According to GLLB-SC, Cd2HgZnS4 (Pm) has a conduction-band effective mass of 0.15 mₑ.
At the HSE06+D3 level, ordered GaSe0.5S0.5 (P21/m) shows a calculated density of 4.353 g/cm^3 and a mean nearest-neighbour distance of 2.369 Å.
At the MACE-MPA-0 (machine-learned potential) level, Pb5Mg2Se2Te5 (R3m) shows a bulk modulus B_0 of 42 GPa.
At the PET-OMAD-S+D3(BJ) (machine-learned potential) level, SiSSe (P21/c) (+1% uniaxial strain along [001]) shows an E_strain of 0.423 meV/atom and a tension-positive uniaxial stress of 0.630 GPa.